{"compound": "Mn3GaN", "space_group": "Cmcm", "method": "DFT-r2SCAN", "max. atomic moment [Bohr magnetons]": 3.21, "saturation magnetization [T]": 0.55, "absolute DOS spin polarization at EF [%]": 21, "energy change from FM to the most stable non-FM ordering [meV per magnetic atom]": -87, "observed": "Mn3GaN (cubic, Pm-3m): ordered moment 2.34 μB (for Mn, 4.2 K)"}